## pristine β-Si3N4(0001), C atom (bonded to H, 2 C and Ru; one of 8 alike) of intact adsorbed RuCp2, coverage = 0.67/nm2
r2SCAN ΔSCF on r2SCAN+rVV10 geometries results
remark: not checked against measurements; the surface is metastable, as it has a lower form; partly dissociated, with a bond stretched by over 18%
core-level C 1s binding-energy shift (relative to C bonded to H, 2 C and Ru in gaseous RuCp2): 1.32 eV
initial-state part of the C 1s shift (relative to C bonded to H, 2 C and Ru in gaseous RuCp2): 2.43 eV
final-state (screening) part of the C 1s shift (relative to C bonded to H, 2 C and Ru in gaseous RuCp2): -1.11 eV

## gaseous NbMe3⁺, doublet, cation of: trimethylniobium
ωB97X-D3(BJ) results
zero-point energy: 2.780 eV

## PCl3 adsorption complex on OH-covered amorphous Al2O3, with 7.2 OH groups/nm², coverage 0.90 per nm², reacted: split into PCl2 (on O) and HCl (with H from the surface, unbound), 1 P-Cl bond opened
ωB97M-V//r2SCAN+rVV10 results
remark: not checked against measurements; one small patch, and a learned potential made the glass; the surface is metastable, as it has a lower form; other products may be lower
ΔE_ads, reactive, from the gas phase (exothermic < 0): -1.68 eV

## a-InGaZnO (In:Ga:Zn = 4:1:1), O atom (bonded to 2 In and 2 Zn; 3.03 Å from the defect) at an O vacancy (charge 0; the missing O was bonded to 4 In; nearest metals In at 1.7 Å, In at 1.9 Å, In at 2.4 Å, In at 2.7 Å and In at 3.5 Å)
r²SCAN results
remark: not checked against measurements; a learned potential made the glass; with the core hole its sign may differ
initial-state chemical shift of the O 1s binding energy from its mean in the defect-free film: 0.25 eV
defect-induced initial-state shift in the O 1s binding energy of the same atom: 0.20 eV

## Σ9 (114)[1-10] symmetric tilt grain boundary in diamond-cubic C
r²SCAN results
remark: from thin grains and few k-points, so it can be tenths of an eV off; a lower structure may exist; the cell has a built-in field
E_HO − E_VBM(bulk): -0.45 eV
lowest unoccupied level minus the bulk CBM: -0.40 eV

## the reaction AlH3(N(CH3)3)* → AlH3* + N(CH3)3* on Al-terminated θ-CuAl2(001) precovered with 2.2 acac per nm², 1.83 nm² cell, acac: acetylacetonate
r2SCAN+rVV10//rev-vdW-DF2 results
remark: the same calculation in rev-vdW-DF2 missed its lab check on clean surfaces' barriers; the layer has a lower arrangement that the search missed; the surface itself rearranges; the layer rearranges into a higher form than its reference, and a lower one may exist; only an estimate, as no saddle converged; the clean surface's cell may differ in width
ΔΔE_TS (covered − clean, each vs. gas phase): 0.67 eV

## one Al atom adsorbed on the (111) face of TiN terminated by NH in place of every atom of the next N plane
r2SCAN+rVV10 results
remark: this method missed its lab check on barriers; an idealized termination
lowest-barrier direction's hop activation energy: 0.732 eV

## (2×2)-O/Ru(0001) with 1/4 ML of O at hcp sites, tricarbonyl(trimethylenemethane)ruthenium adsorbed, 1.01 nm² surface unit cell
transition-state theory on optB88-vdW//r2SCAN+rVV10 results
remark: not checked against measurements
Arrhenius E_des for intact molecular desorption at 250 °C: 2.46 eV
log10 of the molecular desorption rate constant in s⁻¹ at 150 °C: -8.6
log10 of the molecular desorption rate constant in s⁻¹ at 250 °C: -3.0
log10 of the molecular desorption rate constant in s⁻¹ at 350 °C: 0.8
log10 of the molecular desorption rate constant in s⁻¹ at 450 °C: 3.5

## melt-quenched amorphous InGaZnO4 (quench rate 270 K/ps), Ga atom (bonded to 5 O at 1.81 to 2.14 Å), melt-quench model no. 5, without defects
HSE06 on r2SCAN geometries results
remark: such values missed their lab check; a learned potential made the glass
⁷¹Ga quadrupolar coupling constant C_Q: -25.6 MHz

## transition state in the aqueous oxidation of the Ge-H bond of GeH(GeH3)2-H (a cluster model of germanium) by ClO⁻, 3 further explicit waters, etchant at 1 mol/L, one-step oxidation; at this point: Ge-O forms, H-O forms, Ge-H breaks and O-Cl breaks
ωB97M-V/SMD//B3LYP-D4 results
Wiberg bond index of the Ge–H bond to the leaving group: 0.65
intrinsic atomic orbital (IAO) charge on the Ge center: 0.16 e
partial charge on the leaving hydrogen from intrinsic atomic orbital analysis: 0.06 e
Wiberg index of the developing Ge···O bond: 0.13

## the third transition state in the aqueous cleavage of the Si-N bond of Si(NHSiH3)2(OH)-NHSiH3 (a cluster model of silicon nitride) by H2SO4, 3 further explicit waters, etchant at 1 mol/L, its parts already together, associative path; at this point: Si-N breaks
B3LYP-D4/C-PCM results
silicon–nitrogen separation along the bond to the leaving group: 2.639 Å
imaginary frequency magnitude: 96 cm⁻¹

## the gas-phase dissociation SF4Cl⁺ → SF3Cl⁺ (as loosely held pieces) + F
ωB97M-V//ωB97X-D3(BJ) results
remark: not checked against measurements
0 K dissociation energy: 2.90 eV

## isolated slab with 6 metal-atom layers built from bulk ferroelectric Pca21 HfO2 in the (100) orientation, bulk P along [001], H2O surface density of 2 per 25 Å² on each of the two faces
PBEsol on r2SCAN+rVV10 geometries results
remark: not checked against measurements; sensitive to the arrangement of H
vacuum-level difference ΔE_vac between the two sides (absolute value): 0.01 eV

## Zn-Si codoped zincblende GaN with 16.7% and 16.7% of the cations replaced, respectively, stress-free, Ga32Zn8Si8N48 SQS supercell, one configuration
r2SCAN+rVV10 results
cell volume per cation: 21.96 Å3

## intermediate in the aqueous oxidation of the Si-Sn bond of Si(OH)3-SnH3 (a cluster model of SiGeSn) by HO2⁻, 3 further explicit waters, etchant at 1 mol/L, multistep oxidation; at this point: adduct
ωB97M-V/SMD//B3LYP-D4 results
Wiberg bond index of the Si–Sn bond to the leaving group: 0.57
intrinsic atomic orbital (IAO) charge on the Si center: 1.65 e
partial charge on the leaving tin from intrinsic atomic orbital analysis: 0.19 e

## reactant complex of the gas-phase abstraction Ni(dmap)2 + H → Ni(CH3N(CH3)CHCH(CH3)O)(dmap) + H2, doublet; dmap: 1-dimethylamino-2-propoxide
r2SCAN-D4//ωB97X-D3(BJ) results
remark: not checked against measurements
ΔH_298 with respect to the isolated reactants: -114.8 kJ/mol

## amorphous ternary oxide containing indium and gallium in a mole ratio of 1 to 2, Ga atom (neighbours O at 1.82, 1.94 and 1.98 Å; nearest metal Ga at 2.89 Å; 1.78 Å from the defect) with the most spin in its sphere at an O vacancy (charge +1; the missing O was bonded to 3 Ga; nearest metals Ga at 1.8 Å, Ga at 2.3 Å, Ga at 2.7 Å, Ga at 2.9 Å and Ga at 3.0 Å)
HSE06 on r2SCAN geometries results
remark: not checked against measurements; a learned potential made the glass; it may ionize in a larger cell; this method's Ga and In couplings were 30 to 70% too small in two measured radicals; the isotropic part lacks core polarization; this form is never the stable one in HSE06
isotropic hyperfine parameter for ⁶⁹Ga: 3324 MHz
smallest-magnitude principal value of the ⁶⁹Ga hyperfine tensor: 3253 MHz
intermediate-magnitude principal value of the ⁶⁹Ga hyperfine tensor: 3255 MHz
largest-magnitude principal value of the ⁶⁹Ga hyperfine tensor: 3465 MHz

## wurtzite GaN doped with 33.3% Y on the cation sites, ε = +2% (biaxial), (0001) film, Ga32Y16N48 SQS supercell, collective wurtzite-to-wurtzite inversion via the layered-hexagonal geometry
DFT-LDA results
remark: the same calculation in r2SCAN+rVV10 missed its lab check; real films switch at far lower fields
intrinsic coercive field from the maximum slope of the switching path, forward: 22.6 MV/cm
E_c,int from the path's maximum slope, backward direction: 22.8 MV/cm

## polar orthorhombic (Pca21) ZrO2 with La on 6.25% of the cation sites and Ta on 6.25% of the cation sites, zero stress, single Zr28La2Ta2O64 SQS, single domain, axis 1 ∥ long axis, axis 3 ∥ P (fluorite reference)
DFT-LDA results
remark: not checked against measurements
elastic stiffness constant C44: 83 GPa
elastic stiffness constant C55: 85 GPa
elastic stiffness constant C66: 121 GPa

## As dangling bond (back-bonded to two Ga and one Al) near the Al2O3/As-terminated GaAs(001) interface, 1.0 Å into the GaAs from interface 2, the lower As-terminated (001) face of GaAs against Al2O3, total charge +1, reaction: As-H + H on an anion → bare As + H2
HISS + transition-state theory with a kT/h prefactor results
remark: one path at one site in one model; the bonds that change differ from those named; an end point may not be fully relaxed; more than one step, with one saddle converged; not checked against measurements
log10 of the backward rate constant in s⁻¹, including ZPE correction, at 125 °C: -15.2
log10 of the backward rate constant in s⁻¹, including ZPE correction, at 400 °C: -3.5

## Cu(111) with an adatom, reaction Cu(tfac)2* → Cu(tfac)2(g) (tfac = trifluoroacetylacetonate) at the added Cu atom (originally bonded to 3 Cu), 1.37 nm² cell
rev-vdW-DF2//r2SCAN+rVV10 results
remark: not checked against measurements; a state may be metastable; crowded by its periodic images
ΔE_des of the etch product: 1.34 eV

## V_O+2H complex in a-In2O3, avg. over sites
DD-PBE0 results
remark: a learned potential made the glass; not checked against measurements
E_c − ε(2+/0): -0.92 eV
thermodynamic transition level ε(+2/0) measured downwards from the CBM, after any downhill hop in each charge state: -0.81 eV

## clean (11-20)-oriented AlN surface, reaction In (adatom) + Al (top layer) → In (top layer) + Al (adatom) (an adatom's exchange into the top layer), surface cell area 1.07 nm²
HSE06-D3(BJ)//r2SCAN+rVV10 results
remark: not checked against measurements
reaction energy: 3.25 eV
ΔE_rxn, product at the best site found: 2.84 eV

## α-cristobalite SiO2(101) surface with 4.9 single silanols/nm², etch step (*O)2SiF2 + H2S(g) → (*O)SiF2(SH) + *OH (H2S breaking the Si-O back bond; once the site has reacted with 1 HF), 1.63 nm² supercell
r2SCAN+rVV10 results
zero-point contribution to the activation barrier measured from the adsorbed reactant: -0.07 eV
ZPE(TS) − ZPE(separated reactants): -0.01 eV
ZPE correction to E_ads (before reaction): 0.06 eV
zero-point term in the energy of reaction, referenced to the separated reactants: 0.13 eV